DFT results

NbFe2Pt3 (space group P4/mmm, No. 123); r2SCAN meta-GGA; C_abs/V of a small sphere in water (400–700 nm): 12 μm²/μm³; C_abs/V of a small sphere in water (700–1350 nm): 3.3 μm²/μm³
K3Pu3GeS8 (space group R-3m, No. 166); r²SCAN+rVV10; V/N: 27.1 Å³/atom
SrNiIrCu (space group R3m, No. 160); r2SCAN meta-GGA; optical reflectivity R at 450 nm: 52 %; optical reflectivity R at 550 nm: 52 %; optical reflectivity R at 633 nm: 48 %; optical reflectivity R at 650 nm: 47 %
TaNbNiPd (space group P4mm, No. 99); r2SCAN meta-GGA; electric field gradient V_zz at Pd: -3.08 ×10²¹ V/m²; EFG asymmetry parameter η at the Pd site: 0.00; abs(C_Q) for Pd: 49.2 MHz; position of the highest-frequency peak in the palladium NQR spectrum: 14.8 MHz
Hf9W4Ni (space group P63/mmc); r2SCAN meta-GGA; nearest-neighbour bond length d(Hf–Ni): 2.57 Å; distance between nearest tungsten atoms: 2.69 Å; nearest-neighbour bond length d(Hf–W): 2.90 Å
Ca2Mg3Ir2Ga (space group Cm, No. 8); r2SCAN meta-GGA; imaginary part of the dielectric constant due to interband transitions at 3 eV: 9.5; imaginary part of the dielectric constant due to interband transitions at 5 eV: 4.2
ZrCo2Zn (space group Fm-3m, No. 225); r2SCAN meta-GGA; shear modulus G: 68.8 GPa; E-modulus: 176 GPa; Poisson coefficient: 0.28; ρ: 8.19 g/cm3; bulk modulus (K): 130 GPa; universal elastic anisotropy (A_U): 0.24
Zn2GeBr6 (space group C2/c, No. 15); r²SCAN+rVV10; electron effective mass m_n* (density of states): 1.6 m_e; conduction band effective density of states N_c at 300 K: 5e+19 per cm³; splitting between the lowest and second-lowest conduction bands: 0.00 eV; hole effective mass m_p*: 1.4 m_e; valence band DOS mass: 1.6 m_e; effective DOS N_v (T = 300 K): 5.1e+19 per cm³
CsK2SbF6 (space group R3, No. 146); r2SCAN meta-GGA; V/N: 20.4 Å³/atom
CeCo12B6 (space group R-3m, No. 166); r2SCAN meta-GGA; net magnetic moment μ: 0.47 Bohr magnetons per atom; vs measured: saturation moment per atom 0.284 μB (SrNi12B6 type, 4.2 K)
Ca3Ag2Zn4 (space group C2/m, No. 12); r2SCAN meta-GGA; bulk elastic modulus: 46 GPa
Cr5CoRh6 (space group Immm); r2SCAN meta-GGA; V/N: 13.3 Å³/atom